First-principles data

At the r²SCAN+rVV10 level, the 57Fe Mössbauer spectrum of FeLiKCl4 (space group P21) shows an isomer shift against α-iron (Fe) of 1.03 mm/s, a quadrupole splitting (Fe) of 2.84 mm/s, a field gradient Vzz (Fe) of 16.8 ×10²¹ V/m², a field gradient's asymmetry (Fe) of 0.30 and a spin moment in atomic sphere (Fe) of 3.49 μB.
At the r²SCAN level, the 57Fe Mössbauer spectrum of CoFeLaP2 (space group I-4m2) shows an isomer shift against α-iron (Fe) of 0.16 mm/s, a quadrupole splitting (Fe) of -0.30 mm/s, a field gradient Vzz (Fe) of -1.81 ×10²¹ V/m² and a field gradient's asymmetry (Fe) of 0.00.